{"formula": "Ca3AlO", "sg": "Pm-3m, no. 221", "case": "Na(Ca), 1 in 24", "xc": "vdW-DF-cx+U", "DOS within ~0.4 eV of E_F [states/eV per atom]": 0.560}
{"formula": "Ni6GaAl5", "sg": "Cmmm, no. 65", "case": "neutral Va(Al) (site 2 of 3), 36-atom cell", "xc": "GGA-PBEsol", "DOS within ~0.4 eV of E_F [states/eV per atom]": 0.503}
{"formula": "IrSn2", "sg": "Fm-3m, no. 225", "case": "Cr(Sn), 1 in 16", "xc": "BLYP", "DOS within ~0.4 eV of E_F [states/eV per atom]": 0.468, "spin polarization near E_F [%]": 4.36, "total spin magnetic moment of the cell [Bohr magnetons]": 2.662, "maximum site-projected spin moment [Bohr magnetons]": 3.032}
{"formula": "TaWN2", "sg": "P3m1, no. 156", "case": "Se(N) (next to 4 W), 6.25% Se", "xc": "HSE", "remark": "doubtful: the cells may differ in a second way, such as a distortion that only some of them made, so their differences needn't come from the stated change", "DOS within ~0.4 eV of E_F [states/eV per atom]": 0.280}